Simulation summary

r²SCAN predicts that vanadium hopping between interstitial positions in rutile SnO$_2$ in P4$_2$/mnm (path: the lowest for long-range travel along one line, charge +4) (remark: the supercell may bias an open shell's anisotropy; not checked against measurements) has a slope of the migration barrier with tensile biaxial strain in the (001) plane of -63 meV/% and a slope of the migration barrier with tensile strain under uniaxial stress along [100] of -13 meV/%.
HSE predicts that W hopping between interstitial positions in α-BeO (path: the lowest for long-range travel within one plane, charge +2) (remark: a rival form or path lies close; the supercell may bias an open shell's anisotropy; not checked against measurements) has a slope of the migration barrier with tensile biaxial strain in the (001) plane of 93 meV/%, a slope of the migration barrier with tensile strain under uniaxial stress along [100] (minimum over orientations) of -15 meV/% and a slope of the migration barrier with tensile strain under uniaxial stress along [100] (maximum over orientations) of 100 meV/%.
r²SCAN predicts that Ru hopping between interstitial positions in α-quartz GeO$_2$ in P3$_1$21 (path: the lowest for long-range travel along one line, charge +1) (remark: the supercell may bias an open shell's anisotropy; not checked against measurements) has a slope of the migration barrier with tensile biaxial strain in the (001) plane of -44 meV/%, a slope of the migration barrier with tensile strain under uniaxial stress along [100] (minimum over orientations) of -53 meV/% and a slope of the migration barrier with tensile strain under uniaxial stress along [100] (maximum over orientations) of 6 meV/%.